Calculated properties

the transition state of the gas-phase protolysis Mo((CH3)3CN)2Cl2 + CH3OH → Mo((CH3)3CN)2(CH3O)Cl + HCl (on the singlet surface) was studied in ωB97X-D3(BJ), where its Mo···Cl separation in the bond undergoing cleavage equals 2.96 Å, its bond order (Mayer) of the Mo–Cl bond undergoing cleavage equals 0.36, its H···O separation in the bond undergoing cleavage equals 1.32 Å, its bond order (Mayer) of the H–O bond undergoing cleavage equals 0.27, its Mo-O distance (forming bond) equals 2.00 Å and its Mayer bond order of the forming Mo-O bond equals 0.65. the gas-phase ligand exchange MoOCl4 + Al(N(CH3)2)3 → MoO(N(CH3)2)Cl3 + Al(N(CH3)2)2Cl was studied in ωB97X-D3(BJ), where its Mo–Cl interatomic distance for the bond that reacts in the first reactant equals 2.27 Å, its Mo–Cl Mayer bond order in the first reactant (reacting bond) equals 1.09, its Hirshfeld partial charge on the Mo atom of the first reactant equals 0.82 e, its length of the aluminum–nitrogen bond that reacts in the second reactant equals 1.78 Å, its Mayer bond order of the second reactant's reacting aluminum–nitrogen bond equals 1.11 and its Hirshfeld charge on Al in the second reactant equals 0.58 e.